* β-silicon nitride, Mg atom occupying a Si lattice site adjacent to a P atom occupying a Si lattice site (MgSi–PSi), charge +1, spin 1, about C1 symmetry, nucleus: Si with 4 N at 1.71 to 1.74 Å, 1.74 Å from the atom with the most spin: PBEsol on HSE06 geometries (remark: the isotropic part lacks core polarization) isotropic ²⁹Si hyperfine parameter A_iso 9.85 MHz, ²⁹Si anisotropic hyperfine parameter b (with A∥ = a + 2b) 0.18 MHz
* Al(dmap)Cl2 adsorbed on Al-terminated NiAl(100), dmap: 1-dimethylamino-2-propoxide: detailed balance with unit sticking on optB88-vdW//rev-vdW-DF2 (remark: the same calculation in rev-vdW-DF2 missed its lab check on binding energies) log10(k_des/s⁻¹) at 200 °C -9.4, log10(k_des/s⁻¹) at 300 °C -4.6, log10(k_des/s⁻¹) at 400 °C -1.2
* F at a subsurface interstitial site of Cu(110), F areal density 1.8 nm⁻², energetically preferred site between 2.15 and 4.3 Å deep: r2SCAN+rVV10 on rescaled rev-vdW-DF2 geometries (remark: the same calculation in rev-vdW-DF2 missed its lab check on pure metals; a whole plane shifted sideways, so it may depend on the slab's size; metastable, as a structure with a displaced host atom lies lower) reaction energy for HF(g) → F(absorbed) + ½ H2(g) (negative if exothermic) 2.71 eV
* amorphous mixed oxide of indium, gallium and zinc in the atomic proportions 3:1:1, O atom (bonded to 3 In and 1 Zn; 3.09 Å from the defect) at an O vacancy holding one H (charge +1; as H on metal; the missing O was bonded to 2 In and 2 Zn; nearest metals Zn at 1.9 Å, Zn at 1.9 Å, In at 2.1 Å, In at 2.5 Å and Zn at 3.7 Å): r2SCAN (remark: not checked against measurements; a learned potential made the glass; without the cell's charged background, about 0.2 eV higher per unit of positive charge; with the core hole its sign may differ) initial-state O 1s core-level binding energy shift relative to the O average in the defect-free film 0.32 eV, initial-state oxygen 1s core-electron binding energy minus that of the same atom without the defect 0.06 eV
* Al0.25Ga0.75N grown pseudomorphically on GaN(0001), Ga atom (bonded to 4 N at 1.92 to 1.95 Å; 3.8 Å from the defect's centre; 6.2 Å into the GaN from the interface at the Ga face (0001) of GaN) at interstitial H (charge -1; 2.9 Å into the GaN from the interface at the Ga face (0001) of GaN) in a stack: HSE06 (remark: one small model of the interface; the alloy is an ordered stand-in) ground-state intrinsic atomic orbital (IAO) charge on the gallium atom 0.85 e
* near-interface H-decorated P_Si defect in the polar-face SiO2/4H-SiC stack, interface 1 (SiO2 on the silicon face, (0001), of 4H-SiC), 3.2 Å into the 4H-SiC: HISS (remark: one site in one model; the passivant doesn't stay bonded at the defect; not checked against measurements) hydrogen binding energy referenced to the isolated atom (εF = E_VBM of 4H-SiC, positive if favorable) 1.64 eV
* IGZO (No. 10), Ga on the Zn site adjacent to a vacancy on the Zn sublattice (GaZn–VZn), ordered cations, spin moment of 1 μB in the 0 charge state and 0 μB in the -1 charge state: HISS (remark: one charge is never the lowest (negative U); such barriers missed their lab check, and real ones can be far lower) electron capture barrier Eb (classical, CCD, initial charge state q = 0) 0.32 eV, Marcus activation energy for electron capture by the defect in charge state 0 0.38 eV, Marcus barrier for valence-band hole capture by the -1 charge state 0.00 eV
* ordered In0.25Al0.75As (No. 215), Si atom occupying an Al lattice site (SiAl), ordered phase of the alloy: HSE06 (remark: this method missed its lab check) (1+/1-) charge transition level above the VBM 2.02 eV, (1+/1-) charge transition level below the CBM 0.13 eV